K2CrBr4 (P4/mmm); r²SCAN+rVV10; largest atomic moment 3.47 μB; magnetisation 0.00 T; lead of parallel spins over the best other order -25 meV per magnetic atom
Cs3FeBr5 (I4/mcm); r²SCAN+U; volume 40.2 Å³ per atom